DFT results

compound & case & functional & remark & ground-state Bader charge of C [e] & net Bader charge of the core-ionized carbon atom, core-hole charge included [e] & increase in the adsorbate's Bader electron population with the core hole (an overestimate of the charge transfer) \\
\hline
F-terminated amorphous SiO$_2$ (4.1 F nm⁻²) & C atom (bonded to 2 H, C and P) of intact adsorbed BuPO3H2, adsorbed at an areal density of 0.69/nm² & r²SCAN on r²SCAN+rVV10 geometries & one small patch, and a learned potential made the glass; the surface is metastable, as it has a lower form & -0.67 & -1.42 & 0.08 \\